| formula | symmetry | case | method | remark | result | measured |
|---|---|---|---|---|---|---|
| (100) La3 N3 Pd2 Si2 surface | I4/mmm | 7.7 Å thick film | r2SCAN | - | average nearest-neighbour interatomic distance 2.138 Å; slab thickness d between the centres of the outermost atoms 6.341 Å; smallest interatomic separation 1.732 Å | - |
| P1 Rh5 Zr1 | P4/mmm | - | AM05 | - | D(E) averaged from about 0.4 eV below to about 0.4 eV above EF 0.755 states/eV per atom | - |
| Ca3 Na1 O6 Ru1 | R-3c | Mn-on-Ru substitution, 1 out of 4 | r2SCAN | not the ground state | cell parameter a 9.163 Å; cell parameter along the c axis 11.11 Å; average distance from the impurity site to the 6 nearest atoms 1.924 Å; change in average atomic volume -1.199 % | - |
| Ag1 Al1 Cd2 Te4 | I-42m | - | PET-MAD-S 1.6+D3(BJ) (machine-learned potential) | - | average volume per atom 32.3 Å³/atom | - |
| (101) Fe2 Mo1 Pt3 surface | P4/mmm | 10.5 Å thick film | WC | doubtful: it includes the strain energy of another functional's geometry | specific surface energy 2.71 J m-2 | - |
| Fr2 Te3 Zn2 | C2/m | - | PET-MAD-S 1.6 (machine-learned potential) | - | Hill shear modulus 10.41 GPa; VRH-averaged elastic modulus E 26.25 GPa; Poisson's ratio (Hill) 0.261; vL (polycrystal) 2.370 km/s; aggregate shear-wave velocity VS 1.348 km/s; Debye temperature from elastic constants 130.7 K | - |
| O1 Ti12 Zr6 | R-3m | neutral Zr-site vacancy, 38-atom supercell | r2SCAN | - | mean radial shift ⟨Δr⟩ of the defect's first neighbours (negative if inward) -0.042 Å; largest host-atom relaxation distance 0.167 Å | - |
| Al1 Mo2 N1 | P63/mmc | neutral N-site vacancy, 32-atom supercell | r2SCAN | - | mean radial shift ⟨Δr⟩ of the defect's first neighbours (negative if inward) -0.112 Å; largest host-atom relaxation distance 0.119 Å | - |
| C1 Cu1 N1 S1 | P63mc | Nb-on-Cu substitution, 1 out of 8 | optB86b-vdW | doubtful: it includes the strain energy of another functional's geometry | ΔE_sub 2.58 eV | - |
| Ag3Cu2Al5 | Cm | Ga substituting for Al (next to 1 Ag, 6 Al and 5 Cu), 1 in 15 | LDA | doubtful: it includes the strain energy of another functional's geometry | ΔE_sub 0.13 eV | - |
| LaCo4B4 | P42/n | (001) surface, 5.6 Å film | WC | - | calculated VBM–CBM gap 0.00 eV | - |
| Cu1 H2 K1 | I-42d | - | HSE06 | - | C44 21.88 GPa; Poisson's ratio (Hill) 0.276; vL (polycrystal) 4.296 km/s; aggregate shear-wave velocity VS 2.390 km/s; Debye temperature from elastic constants 330.1 K | - |
| (110) Ag1 Hf2 Pd3 surface | P4mm | 4.8 Å thick film | r2SCAN+SOC | - | E_vac − EF 4.13 eV | - |
| (010) Pb1 S1 surface | P21/m | 6.0 Å thick film | PBEsol | - | valence band maximum below the vacuum level 5.26 eV | Pb1 S1 (Fm-3m): ionisation energy = 5 eV (photoemission threshold) |
| Co3 O6 Y1 | C2/m | Mn-on-Co substitution (site 1 of 2), 1 out of 9 | PBEsol | doubtful | ΔE_sub -1.00 eV | - |
| (110) Al4 Mo1 Ti1 surface | Imma | 8.2 Å thick film | MACE-MPA-0 (machine-learned potential) | - | specific surface energy 1.80 J m-2 | - |
| Ag3 S8 Ti3 | R-3m | - | BLYP | - | D(E) averaged from about 0.4 eV below to about 0.4 eV above EF 0.362 states/eV per atom | - |
| Ge4 O12 Ti1 Zr1 | C2 | neutral Li at an interstitial site, 36-atom supercell | r2SCAN | - | cell spin magnetic moment 1 Bohr magnetons; largest local magnetic moment (spin contribution) 0.685 Bohr magnetons | - |
| Ag2 Mo5 | I4/mmm | - | v2-sregTM | - | D(E) averaged from about 0.4 eV below to about 0.4 eV above EF 0.828 states/eV per atom | - |
| C3 N1 Nb2 Ti2 | R-3m | - | SevenNet-0 (machine-learned potential) | - | Hill shear modulus 133.8 GPa; VRH-averaged elastic modulus E 346.8 GPa; C11 451.2 GPa; C12 190.4 GPa; C13 211.1 GPa; C33 418.3 GPa | - |
| Cs1 Rb2 S2 Se2 Ta1 | Fmm2 | - | MS0 | - | formation enthalpy -1.31 eV/atom | - |
| SnAs | I4mm | (100) surface, 4.0 Å film | WC | - | calculated VBM–CBM gap 0.00 eV | - |
| Pd3 Pt1 Te8 | C2/m | neutral Pd interstitial, 36-atom supercell | HSE06 | - | D(E) averaged from about 0.4 eV below to about 0.4 eV above EF 0.375 states/eV per atom | - |
| (110) In4 La1 Pd1 surface | Cmcm | 13.2 Å thick film | HISS | doubtful: it includes the strain energy of another functional's geometry | specific surface energy 0.97 J m-2 | - |
| Nb2 Si1 | I4/mcm | - | MVS | - | D(E) averaged from about 0.2 eV below to about 0.2 eV above EF 0.628 states/eV per atom | - |
| double perovskite Ba2YSbO6 | - | Lu-on-Y substitution, 1 out of 4 | HSE06 | - | ΔE_sub 0.09 eV | - |
| Cs4Au3Ag | Pmm2 | neutral Cs vacancy (next to 7 Au), 32-atom cell | HSE06 | doubtful | cell spin magnetic moment 0.250 Bohr magnetons; largest local magnetic moment (spin contribution) 0.014 Bohr magnetons | - |
| FeSi-type RuSi | - | Li-on-Si substitution, 1 out of 16 | LDA | - | calculated highest occupied to lowest unoccupied eigenvalue gap 0.000 eV | - |
| (010) Au1 Ba1 Sb1 Te3 surface | P21/m | 8.9 Å thick film | HSEsol | - | calculated smallest direct gap 1.251 eV | - |
| S2 Sb2 Te1 | R3m | 2D slab, 2-layer slab | PBEsol+D3(BJ)-ATM | - | hole effective mass mh* harmonically averaged over directions 0.640 m0 | - |
| TaFeAs | Pnma | - | PBEsol | - | D(E) averaged from about 0.4 eV below to about 0.4 eV above EF 0.548 states/eV per atom | - |
| (11-20) Cl6 In1 Mg1 V1 surface | P312 | 9.5 Å thick film | r2SCAN | - | valence band maximum below the vacuum level 6.31 eV | - |